| crystal | symmetry | theory | reflectance at a wavelength of 450 nm [%] | reflectance at a wavelength of 550 nm [%] | reflectance at a wavelength of 633 nm [%] | reflectance at a wavelength of 650 nm [%] |
|---|---|---|---|---|---|---|
| tantalum nickel telluride (TaNi2Te3) | P21/m, #11 | r2SCAN+rVV10 | 44 | 41 | 43 | 43 |
| La-Ni-Pd-Sn compound LaNiPdSn2 | P4/nmm, #129 | DFT (r2SCAN) | 37 | 46 | 53 | 54 |
| Hf-Pd-Pt compound HfPd6Pt5 | Immm, #71 | DFT (r2SCAN) | 60 | 66 | 68 | 69 |
| Ca-Pt-Zn-Sn compound Ca2Pt2ZnSn3 | Cm, #8 | DFT (r2SCAN) | 52 | 49 | 52 | 52 |